First-principles data

tetragonal ordered Mg0.25Cd0.25Zn0.5Te (#111) by DFT (PBEsol) => bulk modulus 44 GPa
trigonal Cl6 K1 Li1 Pd1 (#149), -2.4% (11-20) biaxial strain, out-of-plane dimension fixed by DFT (PBEsol) => lowest optical phonon at the zone centre (negative if imaginary) 35.87 cm⁻¹, mean electronic relative permittivity 3.779, long-wavelength refractive index (mean over directions) 1.944
Na4BaBi2 (R-3m) by hybrid DFT (HSE06) => calculated band gap 0.58 eV
orthorhombic Li2 Se3 Ti1 (#44) by MACE-MPA-0 (machine-learned potential) => lowest optical phonon at the zone centre (negative if imaginary) 59.47 cm⁻¹